First-principles data

Formula  System  Method  Remark  Result
a-Si$_{3}$N$_{4}$ slab terminated by NH$_{2}$ (4.3 nm⁻²) and NH (4.3 nm⁻²)  reaction RuO4 → RuO4* (in which the surface's Si-N bond parts) at a full inhibitor layer of benzenethiol (bound by PhSH + NH2* → C6H5S* + NH3; 3.4 per nm²), slab cell with a surface area of 1.16 nm²  rev-vdW-DF2//r2SCAN+rVV10  not checked against measurements; from a constrained structure, not a true saddle; its edge-sharing tetrahedra may be unusually reactive; one patch of a glass that a learned potential made; the slab has a lower form  apparent activation energy relative to the separated reactants 2.74 eV; barrier height measured from the adsorbed state 3.04 eV; E$_{TS}$(inhibited) − E$_{TS}$(uninhibited), each at its best site 2.41 eV
bare Cu(111) surface  reaction RuO4 → RuO4* (between the inhibitors) at a full inhibitor layer of butylamine (bound by BuNH2 → C4H10N* + ½ H2; 6.1 per nm²), slab cell with a surface area of 1.48 nm²  r2SCAN+rVV10  not checked against measurements; the top may be a constrained point on the way into the layer  apparent activation energy relative to the separated reactants 0.40 eV
bare Ru(0001) surface  reaction RuCpEt(CO)2 → Ru(C5H5)Et(CO)* + CO* (RuCpEt(CO)2 = dicarbonyl(cyclopentadienyl)(ethyl)ruthenium) at a full inhibitor layer of butanethiol (bound by BuSH → C4H9S* + ½ H2; 5.7 per nm²), slab cell with a surface area of 1.57 nm²  r2SCAN+rVV10  not checked against measurements; a structure isn't fully relaxed; a surface atom is drawn up, over an unknown barrier; from a constrained structure, not a true saddle; the inhibitors move aside, over an unknown barrier  apparent activation energy relative to the separated reactants 5.02 eV; barrier height measured from the adsorbed state 5.43 eV; E$_{TS}$(inhibited) − E$_{TS}$(uninhibited), each at its best site 8.19 eV
a-Al$_{2}$O$_{3}$ with a surface OH coverage of 7.2 per nm²  reaction [C6H5N]H* + MoCp2H2 → [C6H5N]MoH(C5H5)2* + H2 (MoCp2H2 = bis(cyclopentadienyl)dihydridomolybdenum) at a full inhibitor layer of aniline (bound by aniline + OH* → C6H6N* + H2O; 4.5 per nm²), slab cell with a surface area of 1.11 nm²  rev-vdW-DF2//r2SCAN+rVV10  not checked against measurements; from a constrained structure, not a true saddle; one patch of a glass that a learned potential made; the slab has a lower form  apparent activation energy relative to the separated reactants 5.94 eV; barrier height measured from the adsorbed state 6.38 eV